Calculated properties

otherwise H-covered Ge(001)-2×1, reaction SnH3* + H* → SnH2* + H2(g) (elimination from an adsorbed fragment; the group's H leaves with the other site's H) at the two atoms of one dimer (Ge-SnH3 and Ge-H), 2.56 nm² cell by RPBE//r²SCAN+rVV10 (remark: not checked against measurements) -> energy barrier 1.32 eV
OH-terminated α-cristobalite SiO2(101) (4.9 single silanols/nm²), etch step (*O)2(*S)SiF + HF(g) + NH3(g) → (*O)(*S)SiF2 + *OH + NH3(g) (HF breaking the Si-O back bond, with NH3 as the proton's relay; S in place of one of the site's O neighbours), surface unit cell of 1.63 nm² by ωB97M-V//r²SCAN+rVV10 with a CCSD(T) cluster correction (remark: r2SCAN+rVV10 missed its lab check on barriers; a higher saddle may lie on the way; the saddle covers only a later part of the step) -> activation barrier relative to the adsorbed state 1.11 eV, saddle-point energy relative to the separated reactants -0.31 eV